step in which adsorbed CH2CCHCH and adsorbed O react to give adsorbed CHCHCCH and adsorbed OH on Rh(111)
functional: harmonic transition-state theory on rev-vdW-DF2
remark: this method missed its lab check on barriers
log10(kf/s⁻¹) at 200 °C, per site at unit coverages: -0.8
log10(kf/s⁻¹) at 300 °C, per site at unit coverages: 1.7
log10(kf/s⁻¹) at 400 °C, per site at unit coverages: 3.4
log10(k_rev/s⁻¹) at 300 °C, per site at unit coverages: 3.2

reaction AlCl* → Al* + Cl* on Al-terminated θ-CuAl2(001)
functional: harmonic transition-state theory on optB88-vdW//rev-vdW-DF2
remark: the same calculation in rev-vdW-DF2 missed its lab check on barriers
log10 of the forward rate constant in s⁻¹ at 200 °C: 11.2
log10 of the forward rate constant in s⁻¹ at 300 °C: 11.4
log10 of the forward rate constant in s⁻¹ at 400 °C: 11.6
log10(k_rev/s⁻¹) at 300 °C, per site at unit coverages: 8.7
log10 of the reaction probability per gas-surface collision at 300 °C: 0.0